Calculated properties

r2SCAN run on Hf₅TaFe₄ (No. 123) finished: shortest Hf–Fe distance = 2.70 Å, shortest Hf–Ta distance = 3.01 Å
r2SCAN+SOC run on K₂NaIBr₆ (No. 2) finished: hole-band spin splitting = 0.00 meV, linear-in-k valence-band spin-splitting parameter = 0.00 eV Å, SOC-induced conduction-band spin splitting = 0.00 meV, spin-splitting strength α in the conduction band = 0.00 eV Å
r2SCAN run on L21 Ni₂HfSn finished: electron occupation of the 5p subshell per tin atom = 3.1, normalized first moment of the occupied Sn 5p projected density of states about EF = -4.16 eV
r2SCAN+SOC run on Hg₂VO₃(AsO₄) (No. 8) finished: hole-band spin splitting = 14 meV, linear-in-k valence-band spin-splitting parameter = 0.23 eV Å, SOC-induced conduction-band spin splitting = 0.00 meV, spin-splitting strength α in the conduction band = 0.05 eV Å
r2SCAN run on Sc₆ReO₁₂ (No. 148) finished: bulk-to-shear modulus ratio = 2.49, P-wave velocity VP = 7.40 km s⁻¹, shear wave velocity = 3.79 km s⁻¹, Debye-averaged speed of sound = 4.24 km s⁻¹, θD = 563 K, minimum lattice thermal conductivity = 1.7 W/m·K
HSE06 run on CoInNbS₃ (No. 11) finished: computed VBM–CBM gap = 0.70 eV
r2SCAN+U run on Li₂Mg₂MnFe(PO₄)₄ (No. 1) finished: largest spin magnetic moment in an atom-centered sphere = 4.00 μB
r2SCAN+rVV10 run on TlInZrSe₃ (No. 11) finished: electron occupation of the 6s subshell per thallium atom = 1.8, Tl 6s-band center vs. VBM (occupied states) = -5.52 eV, electron occupation of the 6p subshell per thallium atom = 1.0, electron occupation of the 5s subshell per indium atom = 1.5, In 5s-band center vs. VBM (occupied states) = -3.89 eV, electron occupation of the 5p subshell per indium atom = 1.4
r2SCAN run on CuAg₆ (No. 12) finished: mean interband ε″ (800–2500 nm) = 4.1
r2SCAN+U+rVV10 run on HgTi₂I₆ (No. 12) finished: net magnetization = 0.22 Bohr magnetons per atom
r2SCAN+rVV10 run on Li(NH₃)At (No. 4) finished: effective hole mass parallel to a = 0.61 m_e, hole effective mass along the b axis = 3.7 m_e, effective mass of holes along c* = 13 m_e
r2SCAN run on lithium nitridoferrate(II) (Li₄FeN₂) (No. 2) finished: G = 25.6 GPa, E = 65.7 GPa, ν = 0.28, theoretical density = 2.21 g/cm³, bulk modulus under hydrostatic loading = 48.8 GPa, universal elastic anisotropy (AU) = 1.9
r2SCAN run on ZrPdAgIn (F-43m) finished: ε1 at 633 nm = 1.3, imaginary dielectric function ε2(633 nm) = 12
r2SCAN run on BaSrGa₂Al₂ (No. 99) finished: shortest Ga–Al distance = 2.71 Å, shortest Sr–Ga distance = 3.27 Å, shortest Ba–Ga distance = 3.33 Å
r2SCAN run on V6MnGa (Pm-3) finished: mean V spin moment together with the spin it induces in its surroundings = 0.41 μB, mean Mn spin moment together with the spin it induces in its surroundings = 2.31 μB
r2SCAN run on Li₄GdSbO₆ (No. 5) finished: volume per atom = 11.0 Å³/atom